DFT results

beta-Si3N4 (space group No. 176), Sc replacing Si (Sc_Si), charge 0, spin 1/2, about Cs symmetry, nucleus: Sc with 4 N at 1.97 to 2.06 Å, part of the defect, 2.06 Å from the atom with the most spin; r2SCAN on HSE06 geometries (remark: transition-metal guests' couplings missed their lab check); a_iso(⁴⁵Sc) -18.7 MHz; ⁴⁵Sc dipolar hyperfine coupling constant T (A∥ = a_iso + 2T) 2.46 MHz
wurtzite GaN, Ca replacing Ga paired with Sc replacing Ga (Ca_Ga–Sc_Ga), charge 0, spin 1/2, about C1 symmetry, nucleus: Sc with 4 N at 2.01 to 2.08 Å, part of the defect, 4.9 Å from the atom with the most spin; PBEsol on HSE06 geometries (remark: transition-metal guests' couplings missed their lab check); a_iso(⁴⁵Sc) -0.44 MHz; ⁴⁵Sc dipolar hyperfine coupling constant T (A∥ = a_iso + 2T) 0.09 MHz